{"formula": "hexagonal Sr5O13P3", "sg": "#176", "xc": "DFT-r2SCAN", "E_form [eV/atom]": -3.06}
{"formula": "FeRuRhGa", "sg": "F-43m", "xc": "DFT-r2SCAN", "E_form [eV/atom]": -0.41}
{"formula": "orthorhombic Ru3V2Ge", "sg": "#65", "xc": "DFT-r2SCAN", "E_form [eV/atom]": -0.36}
{"formula": "hexagonal AlIn2Zr6", "sg": "#189", "xc": "DFT-r2SCAN", "E_form [eV/atom]": -0.30}
{"formula": "ScPuO5", "sg": "C2/c", "xc": "DFT-r2SCAN", "E_form [eV/atom]": -2.81}
{"formula": "monoclinic FeSrO3", "sg": "#11", "xc": "r2SCAN+U", "E_form [eV/atom]": -2.10}
{"formula": "monoclinic CuAg2F6", "sg": "#14", "xc": "DFT-r2SCAN", "E_form [eV/atom]": -1.46}
{"formula": "LuAlO3", "sg": "P63/mmc", "xc": "DFT-r2SCAN", "E_form [eV/atom]": -3.53}
{"formula": "tetragonal CuPtRh2", "sg": "#119", "xc": "DFT-r2SCAN", "E_form [eV/atom]": -0.05}
{"formula": "tetragonal In5CoYb", "sg": "#123", "xc": "DFT-r2SCAN", "E_form [eV/atom]": -0.28}
{"formula": "LaSe2Br2", "sg": "P-1", "xc": "r2SCAN+rVV10", "E_form [eV/atom]": -1.54}
{"formula": "tetragonal InRh2SrSi", "sg": "#129", "xc": "DFT-r2SCAN", "E_form [eV/atom]": -0.80}
{"formula": "orthorhombic SnIr4Mg3", "sg": "#47", "xc": "DFT-r2SCAN", "E_form [eV/atom]": -0.37}
{"formula": "hexagonal IrMgLa", "sg": "#189", "xc": "DFT-r2SCAN", "E_form [eV/atom]": -0.65}
{"formula": "rhombohedral MnBi6Te10", "sg": "#166", "xc": "r2SCAN+rVV10", "E_form [eV/atom]": -0.30}
{"formula": "orthorhombic VCu2Fr2Te4", "sg": "#21", "xc": "r2SCAN+rVV10", "E_form [eV/atom]": -0.66}
{"formula": "A15 RhNb3", "xc": "DFT-r2SCAN", "E_form [eV/atom]": -0.32}
{"formula": "monoclinic BeNaF3", "sg": "#15", "xc": "DFT-r2SCAN", "E_form [eV/atom]": -3.33}
{"formula": "tetragonal Pt5FeV4", "sg": "#123", "xc": "DFT-r2SCAN", "E_form [eV/atom]": -0.57}
{"formula": "orthorhombic InNi2Ca", "sg": "#51", "xc": "DFT-r2SCAN", "E_form [eV/atom]": -0.29}
{"formula": "Mn2PdPt9", "sg": "P4/mmm", "xc": "DFT-r2SCAN", "E_form [eV/atom]": -0.36}
{"formula": "orthorhombic In2Ir", "sg": "#70", "xc": "DFT-r2SCAN", "E_form [eV/atom]": -0.25}
{"formula": "tetragonal RhCoZrSi2", "sg": "#119", "xc": "DFT-r2SCAN", "E_form [eV/atom]": -0.88}
{"formula": "orthorhombic CrNb5Ta2", "sg": "#55", "xc": "DFT-r2SCAN", "E_form [eV/atom]": 0.06}